Task: estimate the BEEF-vdW on rev-vdW-DF2 geometries result for an ordered monolayer of the carboxylic acid C8H8O2 (R-COOH → RCOO* + ½ H2, R = benzyl) on bare Ag(111) (3.97 molecules per nm², 2 per cell) (remark: not checked against measurements).
Answer: reaction energy per molecule (from the uncoated surface and the gas, negative if favourable) -0.24 eV and work function of the uncoated surface 4.64 eV